{"compound": "Sc4Pt2AgZn", "space_group": "R-3m", "system": "(11-20) surface, 4.7 Å film", "method": "HISS", "remark": "doubtful: it includes the strain energy of another functional's geometry", "surface energy [J m-2]": 1.23}
{"compound": "Th2Ge", "space_group": "I4/mcm", "system": "(101) surface, 11.6 Å film", "method": "PBEsol", "surface energy [J m-2]": 1.45}
{"compound": "Ti2MnIn", "space_group": "P4/mmm", "system": "(110) surface, 6.4 Å film", "method": "MACE-MPA-0 (machine-learned potential)", "surface energy [J m-2]": 1.65}
{"compound": "(11-20) MnCuGa surface", "space_group": "P-6m2", "system": "6.1 Å film", "method": "PBEsol+SOC", "surface energy [J m-2]": 1.70}
{"compound": "(010) CaBi2O4 surface", "space_group": "C2/m", "system": "8.8 Å film", "method": "r2SCAN", "surface energy [J m-2]": 0.89}
{"compound": "dimagnesium silicide (Mg2Si)", "space_group": "P4/nmm", "system": "(100) face, 4.1 Å film", "method": "r2SCAN+rVV10", "remark": "doubtful: it includes the strain energy of another functional's geometry", "surface energy [J m-2]": 0.78}
{"compound": "Y3Co2Ni", "space_group": "P4/mmm", "system": "(110) surface, 7.0 Å film", "method": "r2SCAN", "surface energy [J m-2]": 1.44}
{"compound": "SnZnGe2O6", "space_group": "C2/c", "system": "(010) surface, 10.2 Å film", "method": "vdW-DF-C09", "remark": "doubtful: it includes the strain energy of another functional's geometry", "surface energy [J m-2]": 0.40}